Zr4AsC2S (P-6m2) by PBEsol -> elastic tensor component C33 314.3 GPa, elastic tensor component C44 150.9 GPa, Poisson's ratio (Voigt–Reuss–Hill average) 0.240, longitudinal sound speed in the polycrystalline material 6.990 km s⁻¹, transverse wave speed c_T in a polycrystalline solid 4.086 km s⁻¹, Θ_D (elastic) 540.9 K
YW2Si2C (P4/mmm) by PBEsol -> elastic tensor component C33 318.4 GPa, elastic tensor component C44 72.72 GPa, polarization-averaged intraband plasma energy 4.231 eV, unscreened plasma energy in the basal plane 4.374 eV, ω_p ∥ c 3.931 eV, direction-averaged ρλ 14.33 10⁻¹⁶ Ω m²